Simulation summary

When B<sub>2</sub>NAs (P-6m2) (keeping the B<sub>2</sub>NP lattice) is calculated with rVV10, the mean density of states in a window of roughly ±0.2 eV centred on E<sub>F</sub> is 0.002 states/eV per atom.
We ran GGA-PBEsol on TiRuAl<sub>2</sub> (Fm-3m) (at 4.5 gigapascals) and found that its mean density of states in a window of roughly ±0.2 eV centred on E<sub>F</sub> is 0.973 states/eV per atom, its mean carrier speed at the Fermi energy is 2.499 10⁵ m/s and its DOS spin polarization near E<sub>F</sub> is 52.46 %.
When Si<sub>4</sub>C<sub>3</sub>Ge (Amm2) (uniaxial ε_[001] = +2%, ε<sub>⊥</sub> = 0) is calculated with LDA, the mean density of states in a window of roughly ±0.2 eV centred on E<sub>F</sub> is 0.102 states/eV per atom.
When Co<sub>3</sub>Pt<sub>2</sub> (C2/m) (keeping the Co<sub>3</sub>Ni<sub>2</sub> lattice) is calculated with LDA (VWN), the mean density of states in a window of roughly ±0.2 eV centred on E<sub>F</sub> is 1.403 states/eV per atom, the DOS spin polarization near E<sub>F</sub> is 9.27 % and the highest spin moment of any atom is 1.166 Bohr magnetons.
When bcc Cs (under uniaxial strain of -1.6% in the [001] direction) is calculated with r²SCAN, the mean density of states in a window of roughly ±0.2 eV centred on E<sub>F</sub> is 1.180 states/eV per atom and the mean carrier speed at the Fermi energy is 6.154 10⁵ m/s.
We ran TPSS on CaBi<sub>2</sub>Pb (P4/mmm) and found that its mean density of states in a window of roughly ±0.2 eV centred on E<sub>F</sub> is 0.585 states/eV per atom and its mean carrier speed at the Fermi energy is 6.900 10⁵ m/s.
We ran GGA-PBE on AuIn2 (Fm-3m) and found that its mean density of states in a window of roughly ±0.2 eV centred on E<sub>F</sub> is 0.349 states/eV per atom, its mean carrier speed at the Fermi energy is 11.84 10⁵ m/s, its isotropic shear modulus μ (Hill approximation) is 17.87 GPa, its E<sub>VRH</sub> is 48.59 GPa, its single-crystal elastic constant C11 is 79.06 GPa and its single-crystal elastic constant C12 is 47.01 GPa.
When HfZr<sub>2</sub>N<sub>3</sub> (Immm) (biaxially strained by -1% in the (100) plane) is calculated with r²SCAN, the mean density of states in a window of roughly ±0.2 eV centred on E<sub>F</sub> is 0.310 states/eV per atom, the E<sub>strain</sub> is 4.106 meV/atom and the mean in-plane normal stress in the tension-positive convention is -5.618 GPa.
When Li<sub>4</sub>ReO<sub>4</sub> (I4/m) is calculated with GGA-PBE, the mean density of states in a window of roughly ±0.2 eV centred on E<sub>F</sub> is 0.211 states/eV per atom, the DOS spin polarization near E<sub>F</sub> is 13.17 % and the highest spin moment of any atom is 0.142 Bohr magnetons.
We ran GGA-PBEsol on Pt5TlSi (P4/mmm) (+2.25% biaxial strain in the (001) plane, other dimensions held) and found that its mean density of states in a window of roughly ±0.2 eV centred on E<sub>F</sub> is 0.526 states/eV per atom, its E<sub>strain</sub> is 23.19 meV/atom and its mean in-plane normal stress in the tension-positive convention is 9.747 GPa.
When Ba2CaOsO6 (Fm-3m) (at 3 GPa) is calculated with GGA-PBEsol, the mean density of states in a window of roughly ±0.2 eV centred on E<sub>F</sub> is 0.522 states/eV per atom, the DOS spin polarization near E<sub>F</sub> is 57.51 % and the highest spin moment of any atom is 0.640 Bohr magnetons.
When AlTiO3 (P3m1) is calculated with MS2 (remark: doubtful), the mean density of states in a window of roughly ±0.2 eV centred on E<sub>F</sub> is 0.221 states/eV per atom and the DOS spin polarization near E<sub>F</sub> is 96.78 %.
We ran LDA (VWN) on MAX-phase Mo<sub>2</sub>GaC and found that its mean density of states in a window of roughly ±0.2 eV centred on E<sub>F</sub> is 0.578 states/eV per atom.
We ran GGA-PBE on ZrTi<sub>3</sub>NbN<sub>5</sub> (I4mm) (biaxially strained by -3% in the (001) plane) and found that its mean density of states in a window of roughly ±0.2 eV centred on E<sub>F</sub> is 0.337 states/eV per atom, its E<sub>strain</sub> is 39.89 meV/atom and its mean in-plane normal stress in the tension-positive convention is -22.33 GPa.
When MgGePb<sub>2</sub>N<sub>4</sub> (I-4) is calculated with LDA (remark: doubtful: the average over energy may be far from the value at the Fermi level itself, and can even change the other way), the mean density of states in a window of roughly ±0.2 eV centred on E<sub>F</sub> is 0.135 states/eV per atom.
We ran GGA-PBE on HfNbTi<sub>2</sub>Si<sub>4</sub> (Pmmm) (at 2 gigapascals) and found that its mean density of states in a window of roughly ±0.2 eV centred on E<sub>F</sub> is 0.571 states/eV per atom.
When LaN (Fm-3m) (on the lattice of LaO) is calculated with PW91, the mean density of states in a window of roughly ±0.2 eV centred on E<sub>F</sub> is 0.165 states/eV per atom, the mean carrier speed at the Fermi energy is 3.810 10⁵ m/s, the isotropic shear modulus μ (Hill approximation) is 78.49 GPa, the E<sub>VRH</sub> is 203.0 GPa, the single-crystal elastic constant C11 is 290.9 GPa and the single-crystal elastic constant C12 is 99.70 GPa.
We ran LDA on MoVP<sub>2</sub>Br<sub>2</sub> (P-6m2) and found that its mean density of states in a window of roughly ±0.2 eV centred on E<sub>F</sub> is 1.296 states/eV per atom.
We ran GGA-PBEsol on Fe4CoNi3 (P4mm) and found that its mean density of states in a window of roughly ±0.2 eV centred on E<sub>F</sub> is 1.013 states/eV per atom, its DOS spin polarization near E<sub>F</sub> is -42.01 % and its highest spin moment of any atom is 2.450 Bohr magnetons.
When L12 Pd<sub>3</sub>Au (Pm-3m) (biaxially strained by +1% in the (110) plane) is calculated with r²SCAN, the mean density of states in a window of roughly ±0.2 eV centred on E<sub>F</sub> is 1.180 states/eV per atom, the E<sub>strain</sub> is 2.440 meV/atom and the mean in-plane normal stress in the tension-positive convention is 2.478 GPa.
When rutile WO<sub>2</sub> (P4<sub>2</sub>/mnm) is calculated with LDA, the mean density of states in a window of roughly ±0.2 eV centred on E<sub>F</sub> is 0.299 states/eV per atom.
We ran GGA-PBE on LaTiO<sub>2</sub>S (P4/mmm) (at 12 gigapascals) and found that its mean density of states in a window of roughly ±0.2 eV centred on E<sub>F</sub> is 0.351 states/eV per atom.
We ran GGA-PBE on fcc Au and found that its mean density of states in a window of roughly ±0.2 eV centred on E<sub>F</sub> is 0.276 states/eV per atom and its mean carrier speed at the Fermi energy is 13.61 10⁵ m/s.
When Ag<sub>4</sub>S<sub>3</sub> (R-3m) (keeping the Ag<sub>4</sub>Se<sub>3</sub> lattice) is calculated with r²SCAN, the mean density of states in a window of roughly ±0.2 eV centred on E<sub>F</sub> is 0.728 states/eV per atom.